SevenNet-0 (machine-learned potential) run on hexagonal close-packed Zn, neutral O interstitial defect, relative to the pure elements, supercell of 36 atoms finished: formation energy = -0.65 eV
r2SCAN+D3(BJ) run on GeSi3 (R-3m, no. 166), neutral missing Ge atom, 32-atom host supercell, Si-rich regime (remark: doubtful: it includes the strain energy of another functional's geometry) finished: formation energy = 3.72 eV
r2SCAN run on GeS (R3m, no. 160), neutral missing S atom, 32-atom host supercell, Ge-rich regime (remark: doubtful: it includes the strain energy of another functional's geometry) finished: formation energy = 1.29 eV
r2SCAN run on GaInP2 (P3m1, no. 156), neutral missing In atom, relative to the pure elements, supercell of 36 atoms (remark: doubtful) finished: formation energy = 4.17 eV
PET-OMat-S (machine-learned potential) run on GeMoSi3W (Amm2, no. 38), neutral W on the Ge site, relative to the pure elements, supercell of 36 atoms finished: formation energy = 2.02 eV
MACE-MPA-0 (machine-learned potential) run on BiNaO6Ti2 (R3, no. 146), neutral missing Bi atom, relative to the pure elements, supercell of 40 atoms finished: formation energy = 5.03 eV
rev-vdW-DF2 run on Hg2O4S (P2/c, no. 13), neutral missing S atom, relative to the pure elements, supercell of 28 atoms finished: formation energy = 7.97 eV
rVV10 run on Hf3S3Se7Zr2 (P3m1, no. 156), neutral missing Se atom (site 2 of 7), relative to the pure elements, supercell of 45 atoms finished: formation energy = 3.03 eV